At the rev-vdW-DF2 level, ring-opening reaction of cyclo[C(CH3)(NCH3)N(CH3)Si]* to adsorbed SiC(CH3)(NCH3)2 over Co(0001) (remark: this method missed its lab check; an earlier saddle may be higher; only an estimate, as no saddle converged) shows an activation energy from the adsorbed reactant of 0.69 eV.